RbHoSnI6 in P312 was studied in r2SCAN+rVV10, where its shortest Ho–I distance equals 3.01 Å, its shortest Sn–I distance equals 3.16 Å and its shortest Rb–I distance equals 3.58 Å.
Within r2SCAN+rVV10, CsTlTcCl6 in P-31c, #163 is found to have a shortest Tc–Cl distance of 2.36 Å, a shortest Tl–Cl distance of 3.21 Å and a shortest Cs–Cl distance of 3.36 Å.